AlIn3N4 (Cm); PBE; formation energy referenced to the P63mc phases of InN and AlN 68.50 meV/atom